Computed values

Hf1 O8 Si1 Ti2 (space group Imm2) was studied in MACE-MPA-0 (machine-learned potential), where its lowest optical phonon frequency at Γ (imaginary shown as negative) equals -44.44 cm⁻¹.